Task: estimate the a collision-limit estimate on ωB97M-V//PBE0-D3(BJ) result for the gas-phase reaction BiMe2(OEt) → BiMe2 + OEt (remark: not checked against measurements).
Answer: log10 of an upper bound on the high-pressure rate constant in s⁻¹ (200 °C) -7.6, log10 of an upper bound on the high-pressure rate constant in s⁻¹ (300 °C) -2.9 and log10 of an upper bound on the high-pressure rate constant in s⁻¹ (400 °C) 0.4